Relaxed structures from a DFT study of a Si dangling bond (backed by two Si and one O) near the interface of SiO2 on Si(001)

They can include metastable forms and reference structures, such as a clean host or a free molecule. Learned potentials proposed many of the starting structures, and made any amorphous part.

A reaction's end (H7O86Si166, charge +1), relaxed in HSE06:
259
Lattice="12.1738 0 0 0 12.1738 0 -0.3008 0.1299 29.8115" pbc="T T T"
O 0.97 8.329 0.035
O 5.982 6.08 0.132
Si 9.372 11.262 0.131
O 3.821 1.377 0.253
Si 2.463 8.954 0.419
O 10.432 10.111 0.511
Si 2.269 0.924 0.566
Si 4.492 5.559 0.645
Si 5.3 1.917 0.718
Si 7.469 6.624 0.692
Si 11.728 7.683 0.653
Si 7.13 10.571 0.652
Si 11.91 3.912 0.765
Si 9.565 3.295 0.925
O 9.873 0.324 1.028
Si 2.329 10.982 1.702
Si 3.523 7.343 1.835
Si 6.122 0.078 1.946
Si 10.914 9.438 1.943
Si 1.121 2.436 1.971
Si 12.104 5.876 2.006
Si 7.211 8.594 1.952
Si 4.826 3.74 2.076
Si 8.419 4.976 2.061
Si 9.663 1.402 2.239
Si 0.523 10.418 3.181
Si 4.18 11.56 3.159
Si 2.926 3.146 3.326
Si 1.772 6.645 3.271
Si 5.329 8.012 3.251
Si 9.045 9.095 3.347
Si 6.644 4.288 3.422
Si 10.252 5.562 3.406
Si 7.808 0.69 3.452
Si 11.587 1.783 3.463
Si 3.55 1.223 4.566
Si 5.994 6.183 4.649
Si 1.131 8.551 4.553
Si 4.756 9.806 4.638
Si 10.881 3.681 4.701
Si 2.369 4.921 4.731
Si 8.446 10.962 4.681
Si -0.045 12.11 4.735
Si 7.206 2.486 4.798
Si 9.654 7.348 4.777
Si 1.785 0.613 6.02
Si 5.332 1.836 6.023
Si 4.205 5.533 6.045
Si 11.528 7.975 6.026
Si 2.934 9.16 5.978
Si 6.597 10.369 6.017
Si 9.068 3.076 6.081
Si 0.525 4.309 6.051
Si 7.799 6.739 6.067
Si 10.263 11.558 6.054
Si 9.669 1.232 7.397
Si 1.147 2.457 7.367
Si 4.777 3.677 7.38
Si 8.43 4.905 7.412
Si -0.07 6.138 7.392
Si 3.57 7.36 7.379
Si 7.201 8.563 7.415
Si 10.88 9.758 7.421
Si 2.36 10.969 7.38
Si 5.986 12.196 7.377
Si 7.821 0.641 8.728
Si 11.495 1.862 8.735
Si 2.959 3.078 8.737
Si 10.271 5.523 8.743
Si 1.757 6.733 8.742
Si 4.173 11.575 8.744
Si 6.6 4.272 8.751
Si 5.384 7.943 8.773
Si 9.043 9.144 8.769
Si 0.532 10.398 8.754
Si -0.074 0.059 10.105
Si 3.568 1.245 10.087
Si 7.23 2.459 10.105
Si 10.897 3.694 10.096
Si 2.38 4.906 10.097
Si 5.986 6.091 10.122
Si 9.633 7.303 10.128
Si 1.122 8.553 10.087
Si 4.776 9.774 10.12
Si 8.43 10.998 10.089
Si 5.394 1.848 11.444
Si 0.571 4.293 11.446
Si 11.477 7.921 11.443
Si 2.936 9.142 11.447
Si 10.256 11.632 11.435
Si 1.744 0.667 11.468
Si 9.058 3.107 11.451
Si 4.173 5.494 11.508
Si 7.812 6.67 11.497
Si 6.609 10.398 11.453
Si 10.808 9.764 12.735
Si 9.675 1.297 12.799
Si 4.811 3.642 12.843
Si -0.033 6.102 12.797
Si 3.534 7.344 12.839
Si 7.171 8.54 12.766
Si 2.32 10.977 12.772
Si 6.002 12.223 12.822
Si 1.214 2.508 12.857
Si 8.441 4.858 12.91
Si 11.498 1.968 14.148
Si 8.984 9.166 14.085
Si 0.469 10.268 14.077
Si 4.143 11.553 14.124
Si 7.835 0.768 14.161
Si 10.356 5.501 14.164
Si 1.747 6.68 14.227
Si 5.37 7.967 14.155
Si 3.056 3.026 14.283
Si 6.578 4.222 14.277
Si 0.097 0.065 15.262
Si 9.71 7.385 15.409
Si 8.283 11.019 15.377
Si 5.975 6.159 15.487
Si 4.751 9.769 15.529
Si 3.635 1.116 15.611
Si 10.933 3.724 15.637
Si 2.508 4.898 15.606
Si 1.073 8.513 15.55
Si 7.152 2.395 15.756
H 11.043 0.128 16.317
Si 7.939 6.591 16.645
Si 1.852 0.123 16.808
Si 11.274 8.407 16.835
Si 2.832 9.348 16.819
Si 6.39 10.916 16.767
Si 8.893 3.56 16.884
Si 0.689 4.337 16.934
Si 9.965 11.282 16.934
Si 5.549 1.045 17.014
Si 4.309 5.574 17.017
O 8.297 5.067 17.113
O 10.844 9.963 17.137
O 2.323 10.822 17.31
O 0.386 5.788 17.602
H 4.79 4.344 17.712
O 7.857 7.634 17.895
O 1.231 0.786 18.149
O 6.91 10.155 18.137
O 1.052 3.36 18.189
O 3.074 8.417 18.151
H 9.785 12.039 18.192
O 9.236 3.106 18.416
O 11.312 7.843 18.361
Si 4.15 7.301 18.655
Si 11.691 6.353 18.843
Si 7.035 8.678 18.806
O 5.542 8.086 18.934
Si 1.573 2.091 19.037
O 10.361 5.467 18.983
Si 4.597 1.318 19.223
O 3.185 2.156 19.215
Si 9.668 4.146 19.597
O 4.305 11.998 19.812
O 3.733 6.722 20.129
O 5.614 2.105 20.198
O 0.395 6.36 20.17
O 7.84 8.837 20.187
O 0.771 1.956 20.43
O 8.4 4.629 20.436
O 10.769 3.407 20.474
H 2.118 11.004 20.622
O 6.085 5.735 20.797
O 10.576 0.872 21.127
O 7.988 1.454 21.09
H 2.417 7.958 21.091
O 8.721 11.144 21.133
Si 3.451 11.384 21.082
Si 11.529 2.189 21.18
Si 4.715 6.355 21.392
Si 6.542 2.018 21.523
Si 7.27 4.92 21.53
Si 8.117 9.698 21.533
Si 9.106 0.438 21.667
Si 0.532 6.974 21.657
O 1.701 8.079 21.719
O 4.2 10.098 21.707
O 6.715 3.513 22.103
O 11.317 7.678 22.054
O 3.351 0.36 22.214
O 5.052 7.699 22.204
O 4.013 5.229 22.301
O 6.712 9.815 22.3
O 9.181 9.021 22.512
O 0.793 5.711 22.627
Si 5.232 9.254 22.605
O 5.855 1.078 22.653
O 11.771 2.648 22.706
O 7.776 5.817 22.774
Si 4.331 1.141 23.229
O 3.896 2.688 23.177
O 9.966 4.564 23.201
Si 10.381 8.239 23.228
O 9.041 0.534 23.277
Si 3.878 4.238 23.575
Si 11.005 3.51 23.845
Si 8.956 5.638 23.868
O 9.735 7.029 24.091
Si 1.081 5.324 24.161
O 11.263 9.152 24.233
O 4.999 9.419 24.201
O 2.458 4.52 24.267
O 11.302 0.241 24.483
Si 9.854 0.936 24.607
O 4.236 0.459 24.697
O 10.11 2.522 24.75
O -0.081 4.331 24.706
O 5.044 4.527 24.662
O 1.145 6.674 25.024
O 1.695 11.997 24.982
O 4.804 7.055 25.16
O 8.402 5.107 25.278
Si 5.436 8.507 25.474
O 7.058 8.502 25.635
Si 0.222 12.154 25.629
Si 11.175 9.372 25.845
Si 3.082 12.279 25.779
O 9.063 0.454 25.904
Si 4.947 5.612 25.861
O 9.587 9.414 26.12
O -0.248 10.743 26.306
Si 1.125 7.373 26.477
O 2.261 8.522 26.515
O 0.318 1.305 26.596
O 11.87 8.129 26.632
Si 8.074 9.269 26.645
O 6.284 5.728 26.743
O 3.304 11.007 26.742
O 2.909 1.394 26.751
Si 7.756 5.072 26.753
O 3.684 5.219 26.766
O 7.469 10.759 26.835
O 4.811 8.985 26.891
O 7.47 3.555 27.208
Si 8.289 12.103 27.2
Si 3.316 9.483 27.268
Si 1.56 1.925 27.48
O 1.751 3.545 27.637
O 1.397 6.199 27.578
O 7.287 1.044 27.777
Si 2.486 5 27.814
O 8.726 5.886 27.767
O 8.168 8.477 28.047
Si 7.293 2.521 28.425
O 9.33 11.735 28.379
Si 8.739 7.155 28.804
O 1.281 1.216 28.91
O 3.009 9.389 28.856
H -0.165 4.278 29.168
H 6.038 10.484 29.226
O 5.899 2.598 29.263
O 3.171 5.172 29.274
O 10.263 7.424 29.348
O 8.557 2.817 29.379

A reaction's end (H7O86Si166, charge +1), relaxed in HSE06:
259
Lattice="12.1738 0 0 0 12.1738 0 -0.3008 0.1299 29.8115" pbc="T T T"
O 0.965 8.33 0.035
O 5.976 6.081 0.133
Si 9.365 11.262 0.132
O 3.815 1.377 0.254
Si 2.458 8.955 0.42
O 10.426 10.112 0.511
Si 2.263 0.924 0.567
Si 4.487 5.56 0.648
Si 5.294 1.917 0.719
Si 7.463 6.625 0.694
Si 11.723 7.684 0.653
Si 7.124 10.571 0.653
Si 11.905 3.912 0.765
Si 9.559 3.295 0.924
O 9.867 0.324 1.028
Si 2.323 10.983 1.703
Si 3.518 7.344 1.836
Si 6.116 0.078 1.947
Si 10.909 9.438 1.944
Si 1.115 2.436 1.972
Si 12.099 5.876 2.005
Si 7.205 8.595 1.953
Si 4.821 3.741 2.078
Si 8.413 4.976 2.06
Si 9.657 1.402 2.239
Si 0.517 10.418 3.182
Si 4.174 11.561 3.161
Si 2.92 3.146 3.326
Si 1.766 6.645 3.272
Si 5.323 8.013 3.252
Si 9.04 9.096 3.348
Si 6.639 4.288 3.422
Si 10.247 5.562 3.405
Si 7.803 0.691 3.453
Si 11.581 1.783 3.464
Si 3.545 1.224 4.568
Si 5.989 6.184 4.649
Si 1.126 8.551 4.554
Si 4.75 9.806 4.639
Si 10.875 3.682 4.7
Si 2.363 4.921 4.731
Si 8.44 10.963 4.682
Si 12.123 12.11 4.736
Si 7.201 2.487 4.799
Si 9.651 7.348 4.775
Si 1.779 0.613 6.021
Si 5.327 1.838 6.025
Si 0.518 4.31 6.05
Si 4.2 5.534 6.044
Si 11.522 7.975 6.027
Si 2.928 9.159 5.979
Si 6.591 10.37 6.018
Si 9.062 3.077 6.082
Si 7.796 6.739 6.064
Si 10.258 11.559 6.055
Si 9.664 1.232 7.398
Si 1.139 2.458 7.366
Si 4.772 3.68 7.381
Si 8.425 4.907 7.413
Si 12.097 6.138 7.392
Si 3.564 7.358 7.38
Si 7.199 8.561 7.412
Si 10.875 9.758 7.422
Si 2.354 10.969 7.381
Si 5.98 12.197 7.378
Si 7.816 0.641 8.728
Si 11.489 1.862 8.737
Si 2.951 3.083 8.734
Si 10.266 5.525 8.744
Si 1.75 6.729 8.744
Si 4.167 11.577 8.745
Si 6.596 4.276 8.753
Si 5.384 7.94 8.767
Si 9.037 9.145 8.77
Si 0.527 10.398 8.755
Si -0.079 0.058 10.108
Si 3.553 1.25 10.083
Si 7.222 2.459 10.104
Si 10.892 3.695 10.097
Si 2.371 4.903 10.102
Si 5.981 6.095 10.127
Si 9.63 7.306 10.13
Si 1.119 8.552 10.084
Si 4.78 9.769 10.11
Si 8.427 10.999 10.091
Si 5.378 1.855 11.435
Si 9.051 3.107 11.448
Si 11.475 7.922 11.444
Si 2.945 9.135 11.432
Si 10.251 11.631 11.439
Si 1.738 0.668 11.471
Si 0.563 4.282 11.455
Si 4.166 5.494 11.511
Si 7.81 6.676 11.501
Si 6.603 10.403 11.453
Si 10.831 9.771 12.743
Si 2.339 10.968 12.747
Si 5.979 0.058 12.81
Si 9.669 1.3 12.799
Si 4.795 3.639 12.846
Si -0.037 6.101 12.795
Si 3.533 7.346 12.839
Si 7.17 8.55 12.772
Si 1.186 2.495 12.875
Si 8.43 4.856 12.906
Si 7.807 0.784 14.133
Si 8.998 9.175 14.092
Si 0.51 10.296 14.06
Si 4.135 11.558 14.124
Si 11.477 1.94 14.176
Si 10.347 5.495 14.155
Si 1.742 6.682 14.226
Si 5.368 7.974 14.16
Si 3.037 3.019 14.287
Si 6.566 4.226 14.275
Si -0.013 12.204 15.344
Si 9.704 7.371 15.408
Si 8.244 11.056 15.376
Si 5.964 6.162 15.488
Si 1.07 8.525 15.538
Si 4.756 9.781 15.534
Si 3.589 1.104 15.62
Si 10.914 3.723 15.634
Si 2.496 4.897 15.605
Si 7.135 2.397 15.752
Si 10.33 11.232 16.313
Si 7.928 6.594 16.647
Si 1.799 0.1 16.824
Si 11.272 8.378 16.837
Si 2.829 9.345 16.82
Si 6.38 10.929 16.804
Si 8.879 3.566 16.884
Si 0.674 4.33 16.93
Si 5.519 1.055 17.011
Si 4.3 5.569 17.017
O 8.279 5.07 17.124
O 10.74 9.919 17.125
O 2.304 10.808 17.323
O 0.379 5.778 17.61
H 4.788 4.337 17.704
O 7.853 7.649 17.887
H 9.711 0.166 18.147
O 3.077 8.412 18.149
O 1.224 0.765 18.189
O 1.035 3.341 18.176
O 6.88 10.164 18.17
H 10.448 0.127 18.327
O 9.227 3.109 18.417
O 11.328 7.844 18.372
Si 4.149 7.293 18.658
Si 7.031 8.678 18.813
Si 11.69 6.348 18.852
O 5.544 8.071 18.942
Si 1.565 2.09 19.044
O 10.351 5.474 18.988
Si 4.585 1.325 19.225
O 3.176 2.168 19.222
Si 9.657 4.152 19.598
O 4.292 12.005 19.814
O 3.724 6.72 20.133
O 5.607 2.108 20.199
O 0.391 6.348 20.181
O 7.84 8.83 20.193
O 0.763 1.972 20.44
O 8.388 4.631 20.437
O 10.757 3.413 20.478
H 2.111 11.001 20.628
O 6.072 5.73 20.803
O 10.569 0.878 21.124
O 7.98 1.452 21.089
H 2.407 7.952 21.092
O 8.719 11.145 21.133
Si 3.444 11.386 21.085
Si 11.519 2.2 21.187
Si 4.704 6.356 21.398
Si 6.535 2.018 21.525
Si 7.261 4.92 21.534
Si 8.115 9.699 21.534
Si 9.1 0.439 21.669
Si 0.525 6.968 21.666
O 1.696 8.072 21.726
O 4.198 10.103 21.707
O 6.712 3.511 22.109
O 11.311 7.673 22.059
O 3.341 0.362 22.218
O 5.047 7.702 22.204
O 4.001 5.234 22.311
O 6.71 9.817 22.3
O 9.181 9.028 22.516
O 0.783 5.705 22.637
Si 5.229 9.256 22.605
O 5.847 1.076 22.653
O 11.757 2.652 22.714
O 7.767 5.819 22.776
Si 4.324 1.142 23.23
O 3.892 2.69 23.178
O 9.957 4.567 23.209
Si 10.376 8.239 23.233
O 9.036 0.538 23.278
Si 3.87 4.238 23.581
Si 10.993 3.513 23.856
Si 8.945 5.642 23.872
O 9.725 7.032 24.096
Si 1.073 5.321 24.171
O 11.261 9.151 24.237
O 4.995 9.421 24.202
O 2.449 4.513 24.276
O 11.295 0.245 24.486
Si 9.847 0.938 24.611
O 4.23 0.46 24.698
O -0.091 4.331 24.718
O 5.036 4.527 24.668
O 10.098 2.524 24.758
O 1.139 6.672 25.032
O 1.689 11.999 24.983
O 4.8 7.057 25.159
O 8.39 5.111 25.281
Si 5.431 8.509 25.474
O 7.053 8.502 25.635
Si 0.216 12.156 25.631
Si 11.17 9.374 25.848
Si 3.076 12.28 25.781
O 9.054 0.45 25.905
Si 4.939 5.615 25.864
O 9.582 9.416 26.12
O -0.254 10.746 26.308
Si 1.119 7.374 26.483
O 2.256 8.522 26.518
O 0.312 1.307 26.598
O 11.864 8.131 26.637
Si 8.068 9.269 26.646
O 6.275 5.73 26.749
O 3.298 11.008 26.742
O 2.903 1.395 26.752
Si 7.747 5.074 26.756
O 3.674 5.226 26.767
O 7.461 10.758 26.837
O 4.805 8.987 26.891
O 7.461 3.556 27.209
Si 8.28 12.102 27.202
Si 3.311 9.484 27.27
Si 1.554 1.927 27.482
O 1.746 3.547 27.638
O 1.389 6.202 27.585
O 7.28 1.044 27.777
Si 2.478 5.002 27.818
O 8.719 5.886 27.77
O 8.163 8.477 28.048
Si 7.286 2.521 28.426
O 9.323 11.735 28.38
Si 8.733 7.156 28.806
O 1.275 1.217 28.911
O 3.005 9.391 28.858
H -0.171 4.276 29.167
H 6.032 10.484 29.227
O 5.893 2.599 29.264
O 3.166 5.171 29.277
O 10.258 7.424 29.348
O 8.551 2.817 29.378
